First-principles data

Task: estimate the r2SCAN meta-GGA result for the Al vacancy on Al-terminated L12 Al3Lu(110) (unreconstructed surface, lowest-energy termination) (remark: not checked against measurements; this ideal face wouldn't be stable in equilibrium).
Answer: E_f,eff (300 °C, stoichiometric bulk reference) 0.32 eV

Q: What does DLPNO-CCSD(T)/CBS//B3LYP-D4 plus ωB97M-V/SMD solvation give for the aqueous cleavage of the Si-C bond of Si(OH)3-CH2SiH3 (a cluster model of SiC or SiCO) by water (no further explicit waters, etchant at 1 mol/L, direct path with no adduct) (remark: this method missed its lab check)?
A: The reactant-complex free energy at 25 °C, referenced to the free reactants is 9.7 kJ mol⁻¹, the Gibbs energy of the transition state relative to the separated reactants (Si-O forms, Si-C breaks and H transfer, 25 °C) is 214.3 kJ/mol and the ΔG of the product complex vs. separated reactants (25 °C) is -65.9 kJ mol⁻¹.

Q: What does r²SCAN+rVV10 give for CO on the Ti-ended clean TiN(111) slab (molecular adsorption, coverage 1.08 nm⁻²) (remark: the slab's magnetism is unchecked; the slab's magnetism is probably much exaggerated)?
A: The shortest bond length between an O atom of the adsorbate and an Ti atom of the surface is 2.13 Å, the shortest bond length between an C atom of the adsorbate and an Ti atom of the surface is 1.98 Å and the largest C-O bond length change, adsorbed minus free molecule is 0.227 Å.

Q: What does LAK on r²SCAN geometries give for an O atom (bonded to 1 In and 3 Zn; 3.52 Å from the defect) at interstitial H (charge +1; as a hydroxyl; nearest metals Zn at 2.3 Å, In at 2.5 Å, Zn at 2.6 Å, In at 2.7 Å and Zn at 3.2 Å) in amorphous In-Ga-Zn oxide (In:Ga:Zn = 1:1:2) (remark: such values missed their lab check; a learned potential made the glass)?
A: The NQCC C_Q for ¹⁷O is 1.22 MHz.

Task: estimate the HSE06 on r²SCAN geometries result for an In atom (bonded to 5 O; 3.74 Å from the defect) at an O vacancy holding one H (charge -1; as H on metal; the missing O was bonded to 2 In and 1 Ga; nearest metals Ga at 1.9 Å, In at 2.0 Å, In at 3.1 Å, Zn at 3.1 Å and In at 3.8 Å) in low-density non-crystalline InGaZnO4 (mass density 4.75 g/cm³) (remark: such values missed their lab check, which had only other elements; a learned potential made the glass; it may ionize in a larger cell; metals trap two of the electrons, and in HSE06 such forms are almost never as stable as charge +1).
Answer: C_Q(¹¹⁵In) 127 MHz

Task: estimate the r²SCAN-D4//ωB97X-D3(BJ) result for bond scission in a free GaF2(OH) molecule to form GaF2 and OH (remark: not checked against measurements).
Answer: bond dissociation energy at 0 K 4.06 eV

Task: estimate the PBEsol (partly with r²SCAN force constants) + T-matrix and Boltzmann transport result for interstitial Li in α-alumina (space group R-3c, #167) (+1 charge state, 1 × 10²⁰ defects per cm³, excluding scattering by free carriers, isotropic average) (remark: the same calculation in r2SCAN missed its lab check on dopants that give free carriers; the defect's scattering is probably a little low).
Answer: lattice thermal conductivity reduction at 300 K 7.9 % and extra thermal resistivity at T = 300 K 2.3 m K/kW

Task: estimate the DFT-LDA result for tetragonal (P42/nmc) HfO2 with Si on 6.25% of the cation sites (clamped to the polar phase's (001) plane at -2% biaxial strain, in its own lowest orientation, one quasi-random Hf30Si2O64 cell) (remark: not checked against measurements; the tetragonal cell is distorted, and is tetragonal only on average).
Answer: orientationally averaged ε∞ 5.02

Task: estimate the detailed balance with unit sticking on optB88-vdW//rev-vdW-DF2 result for Al(Me-amd)(C2H5)2 adsorbed on Al-terminated RuAl(100) (Me-amd: N,N'-dimethylacetamidinate) (remark: the same calculation in rev-vdW-DF2 missed its lab check on binding energies).
Answer: log10 k_des (s⁻¹) at 200 °C 2.0, log10 k_des (s⁻¹) at 300 °C 5.5 and log10 k_des (s⁻¹) at 400 °C 7.9

Q: What does r2SCAN meta-GGA give for an In atom (bonded to 5 O; 2.83 Å from the defect) at an O vacancy (charge 0; the missing O was bonded to 3 In; nearest metals In at 1.8 Å, In at 2.2 Å, In at 2.3 Å, In at 2.8 Å and Ga at 3.8 Å) in amorphous In-Ga-O with In:Ga = 3:1 (remark: such values missed their lab check, which had only other elements; a learned potential made the glass; the sign means little, as η is near 1)?
A: The C_Q(¹¹⁵In) is 68 MHz and the ηQ is 0.99.

Task: estimate the r2SCAN meta-GGA result for a pair made of an In monovacancy and Ga on the In site in bixbyite indium oxide (in the lowest-energy configuration along its migration path) (remark: a rival form or path lies close; not checked against measurements).
Answer: lowest principal value of the elastic dipole tensor for q = -3, EF = E_VBM (positive = expansive) -5.7 eV, second-largest principal value of the elastic dipole tensor Pij at q = -3 with the Fermi level at the valence band edge (positive sign for expansion) -1.2 eV and P1 in the -3 charge state for EF = Ev (elastic dipole principal values ordered P1 ≥ P2 ≥ P3, positive for dilatation of the crystal) -0.5 eV

Q: What does RPBE give for a single Mo adatom on Cu(100) with Pb in a quarter of its top layer (remark: the same calculation in r2SCAN+rVV10 missed its lab check on metal adatoms; the adatom is metastable, as it's lower once it enters or rearranges the surface; functionals disagree on its spin; the added element's arrangement is assumed)?
A: The ΔE_ads from the free atom (negative = exothermic) is -1.919 eV.

Task: estimate the r²SCAN+rVV10 result for the etch step (*Ge)2SiF2 + HF(g) → (*Ge)SiF3 + *GeH (HF breaking the Si-Ge back bond; once the site has reacted with 1 F2) on Si0.5Ge0.5(100) (2×1) reconstruction with one F on each atom of the dimers (Si site with initial d(Si–F) = 1.58, 1.59 Å and d(Si–Ge) = 2.37, 2.37 Å, 1.22 nm² supercell) (remark: not checked against measurements; one random arrangement of the alloy).
Answer: initial-state adsorption energy E_ads (negative values indicate binding) -0.54 eV and energy of reaction, separated reactants to product -1.13 eV

Task: estimate the DFT (PBEsol) result for Be and Si co-doped wurtzite AlN (8.33% and 8.33% of cation sites, respectively) (fully relaxed, single Al40Be4Si4N48 SQS, single domain) (remark: the same calculation in r2SCAN+rVV10 missed its lab check).
Answer: piezoelectric charge constant d33 5.8 pm/V, piezoelectric charge constant d31 -2.4 pm/V, piezoelectric charge constant d15 -2.6 pm/V and thin-film piezoelectric coefficient d33,f along c, substrate-clamped 4.36 pm/V

Task: estimate the PBEsol + a Boltzmann size-effect model result for Y2Rh3Ge (space group R-3m, #166) (monocrystalline, zero surface specularity, mean over crystallographic orientations) (remark: not checked against measurements; its bulk resistivity comes from a calculation that missed its lab check).
Answer: 295 K resistivity of a 5 nm-thick film 48.3 μΩ·cm, 295 K resistivity of a 10 nm-thick film 39.6 μΩ·cm, 295 K resistivity of a 20 nm-thick film 35.1 μΩ·cm and 295 K resistivity of a 50 nm-thick film 32.7 μΩ·cm

Task: estimate the DFT (PBEsol) result for (In, Mo) co-doped anatase TiO2 (2 In_Ti + 1 Mo_Ti in 8 f.u.) (lowest-energy configuration found, relaxed to zero stress, space group P1, parent anatase axes with a ≤ b, single domain at 0 K and constant strain) (remark: the same calculation in r2SCAN+rVV10 missed its lab check; the cell is polar, so this may be a frozen ferroelectric's response).
Answer: effective k value along b over ±1 MV/cm 68.5, induced polarization ΔPb at 1 MV/cm (E ∥ b, polarity with the weaker response) 5.75 μC/cm2, stored energy density at 1 MV/cm along the b axis for the stiffer field polarity 2.58 J/cm³, induced polarization ΔP at E = 1 MV/cm in the more polarizable sense of b 6.20 μC/cm2 and Wst (1 MV/cm, E ∥ b, softer sense) 2.75 J/cm³

Task: estimate the PBE0-D3(BJ) on r²SCAN+rVV10 geometries result for one Xe atom in amorphous sp²-bonded BN (at one cell's lowest site, centred 2.71 Å from the nearest atom of the undisturbed glass, closest contact Xe to N 3.07 Å) (remark: not checked against measurements; the glass is a bond-switching model).
Answer: dissolution energy (referenced to the free gas, negative if favorable) 0.70 eV

Task: estimate the RPBE result for epitaxial Pt strained to the in-plane lattice of Hf(0001) (remark: the same calculation in r2SCAN+rVV10 missed its lab check on wetting; the slab's magnetism may be an artefact).
Answer: ΔEf (ML 1) per atom vs. unstrained bulk metal, negative for wetting -1.42 eV, formation energy per atom of monolayer 2 relative to the unstrained bulk metal 0.90 eV, formation energy per atom of monolayer 3 relative to the unstrained bulk metal 0.44 eV, Δγ for the first monolayer, bulk-metal reference -2.52 J m⁻², binding energy per atom of the first monolayer relative to free atoms (positive = bound) 6.25 eV and energy per film atom to move the first monolayer from on top of the substrate to just below its top layer 0.30 eV

Q: What does harmonic transition-state theory on RPBE//rev-vdW-DF2 give for *COOH → *CO2 + *H on Mo(110) predosed with oxygen to 10.7 atoms nm⁻² (surface cell area 1.12 nm²) (remark: the layer rearranges into a lower form than its reference; the layer has a lower arrangement that the search missed; the barrier may be far too high, as the path may not begin at the reactant's lowest pose; the layer rearranges into a higher form than its reference, and a lower one may exist)?
A: The log10(k_rev/s⁻¹) at 300 °C, per site at unit coverages is 0.0.

Task: estimate the r2SCAN meta-GGA result for an O atom (of a hydroxyl; neighbours Ga at 2.00 Å (which has 6 O), Ga at 2.00 Å (5 O), Ga at 2.32 Å (5 O); H at 1.006 Å; 1.01 Å from the defect) at interstitial H (charge +1; as a hydroxyl; nearest metals Ga at 2.4 Å, Ga at 2.5 Å, Ga at 2.6 Å, Ga at 2.6 Å and Ga at 2.7 Å) in amorphous Ga2O3 (remark: not checked against measurements; a learned potential made the glass; without the cell's charged background, about 0.2 eV higher per unit of positive charge; with the core hole its sign may differ).
Answer: initial-state O 1s binding energy relative to the average for oxygen in the defect-free film 0.77 eV and O 1s binding energy shift in the initial-state approximation, relative to the same atom without the defect 0.97 eV

Task: estimate the PBE0-D3(BJ)//ωB97X-D3(BJ) result for gaseous SbClBr2 (name: dibromochloroantimony) (remark: not checked against measurements).
Answer: vertical ionization potential 9.97 eV, ionization energy (adiabatic) 9.81 eV, vertical electron affinity (VEA) 0.67 eV, adiabatic electron affinity 2.02 eV and vertical photodetachment energy of the anion 3.60 eV

Task: estimate the HSE06 hybrid DFT result for oxygen vacancy near the a-HfO2/a-SiO2 interface (2.7 Å into the amorphous HfO2 from interface 1, total charge +2, reaction: H in the O vacancy + H on a nearby anion → the vacancy + H2) (remark: one path at one site in one model; not checked against measurements).
Answer: activation barrier in the forward direction 1.26 eV, activation energy for the reverse reaction, Ea,r 0.24 eV and ΔE = E_final − E_initial 1.02 eV

Task: estimate the ωB97M-V//ωB97X-D3(BJ) result for gaseous MoCl4(PMe3)⁺ (cation of: tetrachloro(trimethylphosphine)molybdenum).
Answer: multiplicity of the electronic ground state 2

Q: What does HSE06 on r²SCAN geometries give for an In atom (neighbours O at 2.04, 2.08, 2.08 and 2.17 Å; nearest metal Zn at 3.04 Å; 2.03 Å from the defect) at an O vacancy (charge +1; the missing O was bonded to 3 In; nearest metals In at 1.8 Å, In at 2.0 Å, In at 2.2 Å, In at 3.6 Å and In at 3.6 Å) in amorphous In-Zn-O with In:Zn = 5:1 (remark: not checked against measurements; a learned potential made the glass; this method's Ga and In couplings were 30 to 70% too small in two measured radicals; the isotropic part lacks core polarization; this form is never the stable one in HSE06)?
A: The isotropic hyperfine interaction with the indium-115 nucleus is 210 MHz, the smallest-magnitude principal value of the ¹¹⁵In hyperfine tensor is 184 MHz, the principal ¹¹⁵In hyperfine coupling constant of intermediate magnitude is 188 MHz and the ¹¹⁵In A-tensor principal value (largest by absolute value) is 258 MHz.

Task: estimate the transition-state theory on rev-vdW-DF2//r²SCAN+rVV10 result for the reaction RuCpEt(CO)2 → C9H9O2Ru* + H* (by C-H scission; RuCpEt(CO)2 = dicarbonyl(cyclopentadienyl)(ethyl)ruthenium) at a full inhibitor layer of aniline (bound by aniline → C6H6N* + ½ H2; 1.9 per nm²) on pristine Ru(0001) (in-plane cell area 1.57 nm², pressure of the gas 10 Pa) (remark: not checked against measurements; a higher saddle may lie on the way; an unconfirmed saddle; assumes that the H is carried off; with estimated vibrations).
Answer: log10 of the net rate per site in s⁻¹ at 150 °C, ignoring competing reactions 4.2, log10 of the net rate per site in s⁻¹ at 250 °C, ignoring competing reactions 4.2 and log10 of the net rate per site in s⁻¹ at 350 °C, ignoring competing reactions 4.1

Q: What does DFT-LDA give for yttrium-doped ZrO2 in the polar Pca2_1 phase, Y on 6.25% of cation sites with compensating V_O on 1.56% of O sites ((111) thin film, -2% epitaxial strain, one Zr30Y2O63 SQS supercell, lowest unconstrained path found for ferroelectric switching of 32 f.u.) (remark: not checked against measurements)?
A: The barrier height for polarization switching is 18.2 meV per formula unit.

Task: estimate the optB88-vdW//rev-vdW-DF2 result for AlHCl adsorbed on Al-terminated Al3Ti(110) (remark: the same calculation in rev-vdW-DF2 missed its lab check).
Answer: E_f relative to Al(s) and HCl(g) -2.01 eV

Task: estimate the HSE06 on r²SCAN geometries result for the recoil ejection of F from the surface of rearranged form of amorphous SiO2 with F (kick along the outward normal to the F atom, which has 1 F-Si bond to the surface and is outermost, 1.45 nm² cell at 0 K) (remark: not checked against measurements; a learned potential made the glass).
Answer: E_removal (neutral F to infinite separation, unrelaxed) 6.95 eV

Task: estimate the DFT (PBEsol) result for Al replacing Ir at the coincidence heterointerface of IrAl(110) and the Ta-terminated (0001) face of WC-prototype TaN (single antisite per 1.14 nm², domain-matched 9:16 in surface cells, rotated 5.9°, residual strain of -0.4% and -4.2% in the TaN) (remark: the same calculation in r2SCAN missed its lab check; an idealized interface, with no sites tried inside the TaN; the conductor would break within itself first).
Answer: change in work of separation per antisite atom from the Rice–Wang model, antisite on the IrAl fracture surface, negative for embrittlement -1.15 eV

Task: estimate the RPA@PBEsol//r²SCAN+rVV10 result for AlMe3 adsorbed on Si(110), with one H on each top Si atom (coverage 0.80 per nm², intact) (remark: not checked against measurements; counts from the monomer, though the vapour can be largely dimers).
Answer: adsorbate binding energy Eb (more negative = stronger binding) -0.31 eV

Q: What does rev-vdW-DF2 give for the reaction Ni(acac)2(g) + 2 SiH3Cl(g) → NiSi2(s) + 2 CH3C(O)CHCCH2(g) + H2(g) + 2 HCl(g) + 2 H2O(g) (acac: acetylacetonate) (remark: this method missed its lab check, putting depositions too far uphill)?
A: The E_elec(products) − E_elec(reactants) is 3.47 eV, the free energy of reaction, ΔGr, at 200 °C and a partial pressure of 1 bar for each gas is 0.32 eV, the free energy of reaction, ΔGr, at 300 °C and a partial pressure of 1 bar for each gas is -0.30 eV and the free energy of reaction, ΔGr, at 400 °C and a partial pressure of 1 bar for each gas is -0.91 eV.

Task: estimate the transition-state theory on optB88-vdW//r²SCAN+rVV10 (no better than guessing on published processes) result for the initial uptake of tricarbonyl(trimethylenemethane)ruthenium after the inhibitor trimethoxy(propyl)silane (100 Pa; a full layer wherever it stays) on bare Ru(0001) versus AlN(0001), with NH2 on three in four of the top Al atoms and NH3 on the rest (precursor at 10 Pa) (remark: r2SCAN+rVV10 missed its lab check on sticking probabilities; first steps on ideal surfaces, not a film's selectivity; this approach missed its lab check on selectivity; uptake on AlN may be too low; uptake on Ru(0001) may be too high).
Answer: log10 of the Ru(0001)/AlN uptake rate ratio at 150 °C 8.9, log10 of the Ru(0001)/AlN uptake rate ratio at 250 °C 6.9 and log10 of the Ru(0001)/AlN uptake rate ratio at 350 °C 5.6